Compound; System; Method; Remark; Ge–Si bond length of the newly formed bond in the product [Å]
Si0.5Ge0.5(100)-(2×1), with one H on each dimer atom; reaction Si-H* + GeCl4 → Si-GeCl3* + HCl, 1.22 nm² cell; r2SCAN+rVV10; "one random arrangement of the alloy; other bonds change too"; 2.39